Simulation summary

DFT-r2SCAN gives the (001) facet of MnB₁₃C (space group Ima2) (remark: may be polar) a surface energy of 2.03 J/m2.
DFT-r2SCAN gives the (0001) facet of Mo₆Cd₇C₄O₄ (space group P-3m1) a surface energy of 0.23 J/m2.
DFT-r2SCAN predicts that the (101) facet of chalcopyrite CdSiAs₂ has a surface energy of 0.77 J/m2.
DFT-r2SCAN predicts that the (1-13) facet of Li₃MgNbO₅ (space group P-1) has a surface energy of 1.05 J/m2.
DFT-r2SCAN predicts that the (10-11) facet of NiCuBi₂ (space group P-3m1) (no spin) has a surface energy of 0.78 J/m2.
r2SCAN+rVV10 predicts that the (114) surface of AcCuSb2 (space group I4/mmm) has a surface energy of 0.92 J/m2.
DFT-PBEsol predicts that the (111) surface of Sc8Ag4Ga3Sn (space group Pm-3m) has a surface energy of 1.40 J/m2.
DFT-r2SCAN gives the (10-12) facet of ordered Hf₀.₅Zr₀.₅N (space group P6₃/mmc) a surface energy of 2.16 J/m2.
DFT-r2SCAN gives the (10-10) surface of K2W4O13 (space group P-3) a surface energy of 0.66 J/m2.
r2SCAN+rVV10 gives the (010) facet of BaThO₃ (space group Pnma) a surface energy of 1.02 J/m2.
DFT-r2SCAN predicts that the (11-21) facet of AgPb₃SiSe₄Br₃ (space group P6₃) has a surface energy of 0.26 J/m2.
DFT-r2SCAN gives the (010) facet of Ni₄GaGe (space group Pmn2₁) (no spin) a surface energy of 1.77 J/m2.
r2SCAN+rVV10 predicts that the (101) facet of BaLu₂S₄ (space group Pnma) has a surface energy of 0.95 J/m2.
DFT-r2SCAN gives the (10-14) facet of BaSnN₂ (space group R-3m) a surface energy of 0.33 J/m2.
r2SCAN+rVV10 gives the (110) facet of Cs₂AuH₂ (space group I4/mmm) a surface energy of 0.27 J/m2.
DFT-r2SCAN predicts that the (21-31) facet of Y₃InO₆ (space group R-3) has a surface energy of 1.34 J/m2.
r2SCAN+rVV10 predicts that the (22-1) surface of KCaAgSnO4 (space group P21/c) has a surface energy of 0.87 J/m2.
DFT-r2SCAN predicts that the (110) surface of Co (space group Fm-3m) has a surface energy of 2.75 J/m2. In experiments on Co (Fm-3m), the mean surface energy is 2.282 J/m² (high temperature, near melting point).
DFT-r2SCAN predicts that the (011) facet of La₄Cu₂Te₃ (space group Cmc2₁) has a surface energy of 0.81 J/m2.
DFT-r2SCAN predicts that the (110) facet of KGd(CO₃)₂ (space group C2/c) has a surface energy of 0.53 J/m2.
DFT-r2SCAN gives the (001) facet of Sc₂ZrTaOs₄ (space group P4/mmm) a surface energy of 3.11 J/m2.
r2SCAN+rVV10 gives the (0001) surface of C17H23 (space group P-3) (remark: perhaps lowered by a distortion) a surface energy of 0.08 J/m2.
DFT-r2SCAN gives the (301) facet of Mg₃Si₂ (space group P4/mbm) a surface energy of 0.89 J/m2.
DFT-r2SCAN gives the (131) facet of Y₂Hf₃N₆ (space group C2/m) a surface energy of 1.02 J/m2.
DFT-r2SCAN predicts that the (100) facet of Ir₂Si (space group Fm-3m) has a surface energy of 2.29 J/m2.
DFT-r2SCAN gives the (3-2-12) facet of Ga₂₈As₆P₂₁N (space group R3) a surface energy of 0.86 J/m2.
r2SCAN+U predicts that the (011) facet of WO₂ (space group P2₁) (remark: may be polar) has a surface energy of 1.64 J/m2.
DFT-r2SCAN gives the (2-1-13) facet of HfTi₂VO₆ (space group R3) a surface energy of 1.54 J/m2.
DFT-r2SCAN gives the (102) facet of BeB₂O₄ (space group I-4) a surface energy of 1.41 J/m2.
r2SCAN+rVV10 predicts that the (11-20) facet of Zn₂In₃Sn₂N₇ (space group P3) has a surface energy of 1.63 J/m2.
r2SCAN+rVV10 gives the (100) facet of Se₄N₄ (space group C2/c) a surface energy of 0.20 J/m2.
DFT-r2SCAN predicts that the (010) facet of Ca₄SiTe₂ (space group Cc) has a surface energy of 0.65 J/m2.